According to r2SCAN, Pd₁₂Cu₆Bi (No. 148) has an absolute value of eQV_zz/h at the bismuth nucleus of 79.1 MHz and a Bi NQR frequency ν_NQR (highest line) of 13.2 MHz. At the r2SCAN level, Mn₂Au₈Al (No. 12) shows an absolute value of eQV_zz/h at the aluminum nucleus of 2.48 MHz and an Al NQR frequency ν_NQR (highest line) of 0.668 MHz. At the r2SCAN level, La₂ScRhO₆ (No. 14) shows an absolute value of eQV_zz/h at the scandium nucleus of 1.68 MHz, a Sc NQR frequency ν_NQR (highest line) of 0.346 MHz, an EFG tensor eigenvalue V_zz for Rh of 1.19 ×10²¹ V/m² and a (V_xx − V_yy)/V_zz at the Rh site of 0.77. According to r2SCAN, BaAlGe (No. 198) has an absolute value of eQV_zz/h at the aluminum nucleus of 4.63 MHz, an Al NQR frequency ν_NQR (highest line) of 1.38 MHz, an EFG tensor eigenvalue V_zz for Ge of -6.66 ×10²¹ V/m², a (V_xx − V_yy)/V_zz at the Ge site of 0.04, an absolute value of eQV_zz/h at the germanium nucleus of 31.6 MHz and a Ge NQR frequency ν_NQR (highest line) of 5.26 MHz. According to r2SCAN, RbSrNbO₄ (No. 11) has an absolute value of eQV_zz/h at the strontium nucleus of 20.2 MHz, a Sr NQR frequency ν_NQR (highest line) of 3.19 MHz, an EFG tensor eigenvalue V_zz for Nb of -10.6 ×10²¹ V/m², a (V_xx − V_yy)/V_zz at the Nb site of 0.07, an absolute value of eQV_zz/h at the niobium nucleus of 81.8 MHz and a Nb NQR frequency ν_NQR (highest line) of 13.6 MHz. According to r2SCAN, EuZrS₃ (No. 62) has an absolute value of eQV_zz/h at the zirconium nucleus of 11.0 MHz and a Zr NQR frequency ν_NQR (highest line) of 3.06 MHz. According to r2SCAN, SrPd₂Ga₃ (No. 191) has an absolute value of eQV_zz/h at the palladium nucleus of 19.4 MHz, a Pd NQR frequency ν_NQR (highest line) of 5.82 MHz, an EFG tensor eigenvalue V_zz for Ga of -7.12 ×10²¹ V/m², a (V_xx − V_yy)/V_zz at the Ga site of 0.33, an absolute value of eQV_zz/h at the gallium nucleus of 29.5 MHz and a Ga NQR frequency ν_NQR (highest line) of 15.0 MHz. According to r2SCAN, Lu2MoO6 (I41/acd) has an absolute value of eQV_zz/h at the molybdenum nucleus of 6.82 MHz and a Mo NQR frequency ν_NQR (highest line) of 2.05 MHz. At the r2SCAN level, C15 ZrV₂ shows an absolute value of eQV_zz/h at the vanadium nucleus of 1.66 MHz and a V NQR frequency ν_NQR (highest line) of 0.355 MHz. According to r2SCAN, Sr₂Pt₄Zn₃In (No. 115) has an absolute value of eQV_zz/h at the indium nucleus of 16.9 MHz and an In NQR frequency ν_NQR (highest line) of 2.81 MHz. At the r2SCAN level, CsTaWO₆ (No. 74) shows an absolute value of eQV_zz/h at the tantalum nucleus of 1164 MHz, a Ta NQR frequency ν_NQR (highest line) of 243 MHz, an EFG tensor eigenvalue V_zz for W of 14.5 ×10²¹ V/m² and a (V_xx − V_yy)/V_zz at the W site of 0.53. According to r2SCAN, La2Ni4PdGe3 (P-4m2) has an absolute value of eQV_zz/h at the palladium nucleus of 79.9 MHz and a Pd NQR frequency ν_NQR (highest line) of 24.0 MHz. According to r2SCAN, Pd₈InBi₂ (No. 71) has an absolute value of eQV_zz/h at the bismuth nucleus of 207 MHz and a Bi NQR frequency ν_NQR (highest line) of 33.7 MHz. At the r²SCAN+rVV10 level, CsNaIn2I4 (P2/m) shows an absolute value of eQV_zz/h at the sodium nucleus of 0.364 MHz and a Na NQR frequency ν_NQR (highest line) of 0.195 MHz. According to r2SCAN, Ta4Sb (I4/m) has an absolute value of eQV_zz/h at the antimony nucleus of 68.9 MHz and a Sb NQR frequency ν_NQR (highest line) of 20.7 MHz. According to r2SCAN, MoNi₄Ru (No. 63) has an absolute value of eQV_zz/h at the ruthenium nucleus of 24.6 MHz and a Ru NQR frequency ν_NQR (highest line) of 7.02 MHz. According to r2SCAN, ZrVMo₁₄ (No. 65) has an absolute value of eQV_zz/h at the vanadium nucleus of 0.893 MHz and a V NQR frequency ν_NQR (highest line) of 0.172 MHz. According to r2SCAN, NbGaSi (No. 63) has an absolute value of eQV_zz/h at the gallium nucleus of 9.60 MHz, a Ga NQR frequency ν_NQR (highest line) of 5.08 MHz, an EFG tensor eigenvalue V_zz for Si of 3.87 ×10²¹ V/m² and a (V_xx − V_yy)/V_zz at the Si site of 0.34. At the r2SCAN level, MgPd₂In₆ (No. 12) shows an absolute value of eQV_zz/h at the palladium nucleus of 31.4 MHz and a Pd NQR frequency ν_NQR (highest line) of 8.62 MHz. According to r2SCAN, YWGe3 (P63/mmc) has an absolute value of eQV_zz/h at the germanium nucleus of 25.1 MHz and a Ge NQR frequency ν_NQR (highest line) of 4.18 MHz. According to r2SCAN, TbCo₄B₄ (No. 137) has an absolute value of eQV_zz/h at the boron nucleus of 0.565 MHz and a B NQR frequency ν_NQR (highest line) of 0.287 MHz. According to r2SCAN, ZrTiCSe (No. 187) has an absolute value of eQV_zz/h at the titanium nucleus of 4.28 MHz, a Ti NQR frequency ν_NQR (highest line) of 0.917 MHz, an EFG tensor eigenvalue V_zz for C of 0.35 ×10²¹ V/m² and a (V_xx − V_yy)/V_zz at the C site of 0.00. According to r²SCAN+rVV10, BaInAsO (No. 26) has an absolute value of eQV_zz/h at the indium nucleus of 212 MHz, an In NQR frequency ν_NQR (highest line) of 33.4 MHz, an EFG tensor eigenvalue V_zz for As of -20.6 ×10²¹ V/m², a (V_xx − V_yy)/V_zz at the As site of 0.67, an absolute value of eQV_zz/h at the arsenic nucleus of 155 MHz and an As NQR frequency ν_NQR (highest line) of 83.0 MHz. According to r2SCAN, HfNb₂C₃ (No. 164) has an absolute value of eQV_zz/h at the niobium nucleus of 8.92 MHz and a Nb NQR frequency ν_NQR (highest line) of 1.49 MHz.